DFT results

r2SCAN+rVV10 shifted to the HSE06 gap gives C20H24CoN14O4 in P-1 a principal refractive index at 589 nm (31° from b) of 1.55, a real part of the refractive index at 589 nm with the electric field 37° off the a axis of 1.71 and a refractive index at 589 nm at 13° to the c axis of 1.80.
r2SCAN+rVV10 shifted to the HSE06 gap predicts that Cs2LiLaI6 in P-3m1, no. 164 has a real part of the refractive index at 589 nm with the electric field perpendicular to c of 2.02 and an index of refraction for c-polarized light (589 nm) of 2.03.
r2SCAN+rVV10 shifted to the HSE06 gap gives Tl6IBr5 in C2/m, no. 12 a real part of the refractive index at 589 nm with the electric field 31° off the a axis of 2.39, a refractive index at 589 nm at 11° to the c axis of 2.39 and a b-axis refractive index at 589 nm of 2.40.
r2SCAN+rVV10 shifted to the HSE06 gap predicts that Cs3Ag2PuCl8 in C2/m, no. 12 has a b-axis refractive index at 589 nm of 1.67, a real part of the refractive index at 589 nm with the electric field 6° off the a axis of 1.67 and a refractive index at 589 nm approximately along c* of 1.71.
r2SCAN shifted to the HSE06 gap predicts that BaCuSi2P3 in P21/m has a n(589 nm, E ⊥ ab) of 3.15, a n (E ∥ a, λ = 589 nm) of 3.60 and a b-axis refractive index at 589 nm of 3.77.
r2SCAN shifted to the HSE06 gap gives Na4Ce3BiS8 in R-3m a real part of the refractive index at 589 nm with the electric field perpendicular to c of 2.26 and an index of refraction for c-polarized light (589 nm) of 2.12.
r2SCAN+rVV10 shifted to the HSE06 gap gives ZrSnSe3 in C2/m, no. 12 a real part of the refractive index at 589 nm with the electric field 11° off the a axis of 3.75, a refractive index at 589 nm at 44° to the c axis of 4.39 and a b-axis refractive index at 589 nm of 4.60.
r2SCAN+U shifted to the HSE06 gap predicts that NaNiF4 in P21/c has a refractive index at 589 nm at 46° to the c axis of 1.66, a b-axis refractive index at 589 nm of 1.74 and a real part of the refractive index at 589 nm with the electric field 30° off the a axis of 1.76.